DFT results

trigonal Cd3HgS2Te2 (P3m1)
functional: Stillinger-Weber (force field)
Voigt–Reuss–Hill shear modulus: 23.59 GPa
Young's modulus (Voigt–Reuss–Hill average): 60.88 GPa
elastic stiffness coefficient c11: 76.19 GPa
elastic stiffness coefficient c12: 31.45 GPa
elastic stiffness coefficient c13: 32.31 GPa
elastic stiffness coefficient c33: 92.89 GPa

tetragonal AsNaO4Zn (I-4)
functional: GGA-PBEsol
Voigt–Reuss–Hill shear modulus: 16.71 GPa
Young's modulus (Voigt–Reuss–Hill average): 45.09 GPa
elastic stiffness coefficient c11: 80.19 GPa
elastic stiffness coefficient c12: 38.36 GPa
elastic stiffness coefficient c13: 42.31 GPa

monoclinic CsKO2Pd (C2/m)
functional: MACE-MPA-0 (machine-learned potential)
Voigt–Reuss–Hill shear modulus: 15.36 GPa
Young's modulus (Voigt–Reuss–Hill average): 40.67 GPa
ν_H: 0.324
longitudinal sound speed in the polycrystalline material: 3.411 km s⁻¹
transverse acoustic velocity v_T in polycrystalline form: 1.742 km s⁻¹
θ_D from elastic constants: 212.8 K

tetragonal AsTa (I41md)
functional: PET-OMAD-S (machine-learned potential)
Voigt–Reuss–Hill shear modulus: 90.94 GPa
Young's modulus (Voigt–Reuss–Hill average): 233.3 GPa
elastic stiffness coefficient c11: 288.6 GPa
elastic stiffness coefficient c12: 157.4 GPa
elastic stiffness coefficient c13: 126.5 GPa
elastic stiffness coefficient c33: 232.1 GPa

MgPtPd2 (P4/mmm)
functional: PET-OMat-S (machine-learned potential)
Voigt–Reuss–Hill shear modulus: 42.24 GPa
Young's modulus (Voigt–Reuss–Hill average): 115.3 GPa
elastic stiffness coefficient c11: 166.4 GPa
elastic stiffness coefficient c12: 123.3 GPa
elastic stiffness coefficient c13: 133.4 GPa
elastic stiffness coefficient c33: 174.8 GPa

CsBeAs (P-6m2)
functional: MACE-MPA-0 (machine-learned potential)
Voigt–Reuss–Hill shear modulus: 29.60 GPa
Young's modulus (Voigt–Reuss–Hill average): 71.54 GPa
elastic stiffness coefficient c11: 101.3 GPa
elastic stiffness coefficient c12: 26.31 GPa
elastic stiffness coefficient c13: 12.61 GPa
elastic stiffness coefficient c33: 71.01 GPa

monoclinic Al4GaInN6 (Cm)
functional: PET-OMat-S (machine-learned potential)
Voigt–Reuss–Hill shear modulus: 101.9 GPa
Young's modulus (Voigt–Reuss–Hill average): 255.3 GPa
ν_H: 0.253
empirically estimated Vickers hardness: 15.38 GPa
longitudinal sound speed in the polycrystalline material: 8.292 km s⁻¹
transverse acoustic velocity v_T in polycrystalline form: 4.768 km s⁻¹

orthorhombic AlGeLaZn2 (Imm2)
functional: PET-MAD-S 1.6 (machine-learned potential)
Voigt–Reuss–Hill shear modulus: 40.83 GPa
Young's modulus (Voigt–Reuss–Hill average): 104.0 GPa
ν_H: 0.274
longitudinal sound speed in the polycrystalline material: 4.565 km s⁻¹
transverse acoustic velocity v_T in polycrystalline form: 2.547 km s⁻¹
θ_D from elastic constants: 313.8 K

orthorhombic AsPTa2 (Pmc21)
functional: PET-OMAD-S (machine-learned potential)
Voigt–Reuss–Hill shear modulus: 87.97 GPa
Young's modulus (Voigt–Reuss–Hill average): 225.3 GPa
ν_H: 0.281
longitudinal sound speed in the polycrystalline material: 4.957 km s⁻¹
transverse acoustic velocity v_T in polycrystalline form: 2.738 km s⁻¹
θ_D from elastic constants: 356.4 K

monoclinic F2InLuO2 (Pc)
functional: SevenNet-0 (machine-learned potential)
Voigt–Reuss–Hill shear modulus: 46.01 GPa
Young's modulus (Voigt–Reuss–Hill average): 122.4 GPa
frequency of the highest optical mode at Γ in the computed cell: 594.9 cm^-1
ν_H: 0.330
longitudinal sound speed in the polycrystalline material: 4.935 km s⁻¹
transverse acoustic velocity v_T in polycrystalline form: 2.486 km s⁻¹

monoclinic Li2NaO6V3 (Cm)
functional: PET-OMAD-S (machine-learned potential)
Voigt–Reuss–Hill shear modulus: 110.7 GPa
Young's modulus (Voigt–Reuss–Hill average): 270.6 GPa
ν_H: 0.222
longitudinal sound speed in the polycrystalline material: 8.212 km s⁻¹
transverse acoustic velocity v_T in polycrystalline form: 4.907 km s⁻¹
θ_D from elastic constants: 789.1 K

monoclinic Ag2S3SeSiZn (Cm)
functional: MACE-MPA-0 (machine-learned potential)
Voigt–Reuss–Hill shear modulus: 17.54 GPa
Young's modulus (Voigt–Reuss–Hill average): 47.53 GPa
ν_H: 0.355
longitudinal sound speed in the polycrystalline material: 4.162 km s⁻¹
transverse acoustic velocity v_T in polycrystalline form: 1.974 km s⁻¹
θ_D from elastic constants: 234.8 K

BaCuZnAl (R3m)
functional: SevenNet-0 (machine-learned potential)
Voigt–Reuss–Hill shear modulus: 16.21 GPa
Young's modulus (Voigt–Reuss–Hill average): 43.05 GPa
elastic stiffness coefficient c11: 75.25 GPa
elastic stiffness coefficient c12: 34.96 GPa
elastic stiffness coefficient c13: 26.04 GPa
elastic stiffness coefficient c33: 57.34 GPa

tetragonal AgHf2W (P4/mmm)
functional: PET-MAD-S 1.6 (machine-learned potential)
Voigt–Reuss–Hill shear modulus: 54.92 GPa
Young's modulus (Voigt–Reuss–Hill average): 144.2 GPa
elastic stiffness coefficient c11: 185.7 GPa
elastic stiffness coefficient c12: 121.8 GPa
elastic stiffness coefficient c13: 94.90 GPa
elastic stiffness coefficient c33: 169.8 GPa

triclinic BaHfSe3 (P-1)
functional: GGA-PBEsol
Voigt–Reuss–Hill shear modulus: 13.38 GPa
Young's modulus (Voigt–Reuss–Hill average): 35.67 GPa
ν_H: 0.333
longitudinal sound speed in the polycrystalline material: 2.825 km s⁻¹
transverse acoustic velocity v_T in polycrystalline form: 1.413 km s⁻¹
θ_D from elastic constants: 156.6 K

tetragonal Si2Ta2W (P4/mbm)
functional: PET-OMAD-S (machine-learned potential)
Voigt–Reuss–Hill shear modulus: 114.5 GPa
Young's modulus (Voigt–Reuss–Hill average): 293.2 GPa
elastic stiffness coefficient c11: 382.5 GPa
elastic stiffness coefficient c12: 159.3 GPa
elastic stiffness coefficient c13: 162.5 GPa
elastic stiffness coefficient c33: 284.9 GPa

tetragonal CuRuTi2 (P4/mmm)
functional: SevenNet-0 (machine-learned potential)
Voigt–Reuss–Hill shear modulus: 30.04 GPa
Young's modulus (Voigt–Reuss–Hill average): 85.26 GPa
ν_H: 0.419
longitudinal sound speed in the polycrystalline material: 5.412 km s⁻¹
transverse acoustic velocity v_T in polycrystalline form: 2.020 km s⁻¹
θ_D from elastic constants: 278.8 K

orthorhombic Al2In2Sb5Tl (Imm2)
functional: DFT-LDA
Voigt–Reuss–Hill shear modulus: 24.82 GPa
Young's modulus (Voigt–Reuss–Hill average): 63.53 GPa
ν_H: 0.280
longitudinal sound speed in the polycrystalline material: 3.766 km s⁻¹
transverse acoustic velocity v_T in polycrystalline form: 2.083 km s⁻¹
θ_D from elastic constants: 218.0 K

CaAl2Te4 (I422)
functional: rev-vdW-DF2
Voigt–Reuss–Hill shear modulus: 13.46 GPa
Young's modulus (Voigt–Reuss–Hill average): 35.17 GPa
elastic stiffness coefficient c11: 35.27 GPa
elastic stiffness coefficient c12: 30.14 GPa
elastic stiffness coefficient c13: 16.07 GPa

orthorhombic Br2Cl3Cs2IS (Fmm2)
functional: PET-MAD-S 1.6 (machine-learned potential)
Voigt–Reuss–Hill shear modulus: 7.05 GPa
Young's modulus (Voigt–Reuss–Hill average): 17.27 GPa
frequency of the highest optical mode at Γ in the computed cell: 322.4 cm^-1
mixing energy relative to Cs2SCl4Br2 and Cs2SI4Br2 in the I4/mmm structure: 15.82 meV/atom
ν_H: 0.225
longitudinal sound speed in the polycrystalline material: 2.310 km s⁻¹

cubic O8Sr6Zr (Fm-3m)
functional: GGA-PBEsol
Voigt–Reuss–Hill shear modulus: 58.52 GPa
Young's modulus (Voigt–Reuss–Hill average): 145.1 GPa
elastic stiffness coefficient c11: 176.7 GPa
elastic stiffness coefficient c12: 51.11 GPa
elastic stiffness coefficient c44: 55.84 GPa

rhombohedral Ag2Cl6SnSr (R3)
functional: GGA-PBEsol
Voigt–Reuss–Hill shear modulus: 5.30 GPa
Young's modulus (Voigt–Reuss–Hill average): 15.13 GPa
elastic stiffness coefficient c11: 44.53 GPa
elastic stiffness coefficient c12: 34.79 GPa
elastic stiffness coefficient c13: 31.33 GPa

rhombohedral Ge2Sb2Se5 (R3m)
functional: rev-vdW-DF2
Voigt–Reuss–Hill shear modulus: 14.03 GPa
Young's modulus (Voigt–Reuss–Hill average): 37.14 GPa
elastic stiffness coefficient c11: 71.23 GPa
elastic stiffness coefficient c12: 29.54 GPa
elastic stiffness coefficient c13: 20.96 GPa
elastic stiffness coefficient c33: 43.55 GPa

monoclinic Cs2I6KTl3 (Cm)
functional: MACE-MPA-0 (machine-learned potential)
Voigt–Reuss–Hill shear modulus: 4.58 GPa
Young's modulus (Voigt–Reuss–Hill average): 11.90 GPa
frequency of the highest optical mode at Γ in the computed cell: 76.88 cm^-1
mixing energy relative to KTlI2 and CsTlI2 in the R3m structure: 3.489 meV/atom
ν_H: 0.298
longitudinal sound speed in the polycrystalline material: 1.862 km s⁻¹